DFT results

formula, symmetry, case, theory, ΔE vs. the undeformed cell [meV per atom], ⟨σ_∥⟩ (tension positive) [GPa]
NaNCO, R3m, +2% biaxial strain in the (0001) plane, SevenNet-0 (machine-learned potential), 1.476, 0.758